First-principles data

Task: estimate the RPBE on rescaled r2SCAN geometries result for C(i) in V2N in #162 (preferred site, C from CH4 with H2 evolution) (remark: not checked against measurements; the lowest interstitial has a host atom off its site, which may take a high barrier to reach; in the undisturbed crystal it would dissolve less, bind to vacancies more strongly and perhaps move faster).
Answer: E_sol (no ZPE) 1.40 eV and heat of solution with the ZPE correction calculated in r2SCAN 0.88 eV

Q: What does PBEsol on r2SCAN geometries give for Os on B's site in ZrB2 in P6/mmm (remark: not checked against measurements; may not be converged with the cell's size)?
A: The dissolution energy of Os with elemental bulk Os and B as reference states is 6.68 eV.

Q: What does RPBE on rescaled r2SCAN geometries give for the V_Al–He complex in Ru2Al3 in #139 (lowest inequivalent Al site, He nearest neighbours: 9 Al, 5 Ru, including creation of the vacancy, He from He(g), removed Al relative to pure Al) (remark: not checked against measurements)?
A: The E_sol (no ZPE) is 4.63 eV and the heat of solution with the ZPE correction calculated in r2SCAN is 4.72 eV.

Task: estimate the PBEsol on r2SCAN geometries result for Ni(Pt) in PtAl2 in #225 (Δμi ≤ 0 and vacancy E_f ≥ 0 as the only bounds on the rich limits, no limits from other compounds) (remark: not checked against measurements).
Answer: defect formation energy of dissolved Ni, Pt-rich chemical potentials, bulk Ni reference 1.37 eV and defect formation energy of dissolved Ni, Al-rich chemical potentials, bulk Ni reference -1.22 eV